First-principles data

| Formula | Space group | Case | Method | Remark | Result | experimental value |
|---|---|---|---|---|---|---|
| Bi6O12Pb | P-1 | (1 -1 1) facet | r2SCAN | - | surface energy 0.4 J/m2 | - |
| Ti2ZnAl3 | Cmmm | - | r2SCAN | - | density 4.33 g/cm³; energy above competing phases -3 meV/atom; cohesive energy 4.04 eV/atom; states at Fermi level 0.46 per eV per atom | - |
| As2Cd | I4_122 | temperature: 300 | Boltzmann equation in r2SCAN+rVV10 | - | mean lattice thermal conductivity at 300 K by the Boltzmann equation in r2SCAN 3.53 W/(m K); lattice thermal conductivity in its worst direction at 300 K by the Boltzmann equation in r2SCAN 2.67 W/(m K); ratio of the best direction's lattice thermal conductivity to the worst's at 300 K by the Boltzmann equation in r2SCAN 1.98; mean width of the phonons, as a share of their frequency, at 300 K by the Boltzmann equation in r2SCAN 1.84 %; share of the lattice thermal conductivity that is tunnelling between modes at 300 K by the Boltzmann equation in r2SCAN 2.58 % | - |
| BeN4P2 | R-3 | - | HSE06 | - | calculated band gap 5.6 eV | - |
| Ga2SiTe | I-42d | - | r2SCAN+rVV10 | - | formation energy -0.2 eV/atom | - |
| half-Heusler CoMnSb | F-43m | - | r2SCAN | - | density 7.84 g/cm³; cohesive energy 3.64 eV/atom; states at Fermi level 0.676 per eV per atom | - |
| Al2As4GaGeLi | R3m | - | HSE06 | - | calculated band gap 1.2 eV | - |
| Ag2AuGe5P6 | I-42m | temperature: 900, bands: hse06, carriers: electrons, doping: 19 | phonons at Γ and the response to a field (r2SCAN+rVV10) | - | static permittivity, as AMSET was given it 19.8; polar phonon's effective energy 13 meV | - |
| SiC | P-3m1 | - | HSE06 | - | calculated least direct gap 2.64 eV; density 3.20 g/cm³ | SiC (3C, F-43m): smallest direct gap = 6.0 eV (298 K); SiC (α, P63mc): density = 3.2 g/cm³ (ceramic, sintered) |
| NaLaMn2As2O | P4/nmm | temperature: 300 | Boltzmann equation in r2SCAN | without scattering by spins | mean lattice thermal conductivity at 300 K by the Boltzmann equation in r2SCAN 6.13 W/(m K); lattice thermal conductivity in r2SCAN at 300 K in the worst direction 1.88 W/(m K); ratio of the lattice thermal conductivity in r2SCAN at 300 K in the best direction to that in the worst 4.4 | - |
| BaPdS2 | Cmcm | - | r2SCAN+rVV10 | - | lattice thermal conductivity along a at 300 K by the Boltzmann equation in r2SCAN 1.89 W/(m K); lattice thermal conductivity along b at 300 K by the Boltzmann equation in r2SCAN 1.91 W/(m K); lattice thermal conductivity along c at 300 K by the Boltzmann equation in r2SCAN 2.91 W/(m K); free path beyond which half of the heat is carried at 300 K by the Boltzmann equation in r2SCAN 8.8 nm; mean lattice thermal conductivity with one isotope of each element at 300 K by the Boltzmann equation in r2SCAN 2.26 W/(m K); share of the heat-carrying phonons' scattering that is by four-phonon collisions at 300 K by the Boltzmann equation in r2SCAN 17.6 % | - |
| Nb2O3Ta | P4/mmm | - | r2SCAN | - | volume 12 Å³/atom | - |